Crystal, System, Functional, Remark, Initial-state Y 3d binding-energy shift from the perfect crystal (one atom 3.0 Å from the defect's centre) [eV], Initial-state Y 3d binding-energy shift from the perfect crystal (one atom 3.4 Å from the defect's centre) [eV], Initial-state Y 3d binding-energy shift from the perfect crystal (one atom 3.5 Å from the defect's centre) [eV], Initial-state Y 3d binding-energy shift from the perfect crystal (one atom 3.7 Å from the defect's centre) [eV], Initial-state Y 3d binding-energy shift from the perfect crystal (one atom 4.0 Å from the defect's centre) [eV], Initial-state Y 3d binding-energy shift from the perfect crystal (one atom 4.1 Å from the defect's centre) [eV]
cubic yttrium oxide, "defect pair of an O monovacancy and an Al substitutional on Y, q = +2, 6-fold coordinated Y site, host Y–O bond lengths 2.25–2.33 Å", r2SCAN meta-GGA, "such values missed their lab check, which had only other elements", 0.82, 0.71, 0.72, 0.81, 0.75, 0.74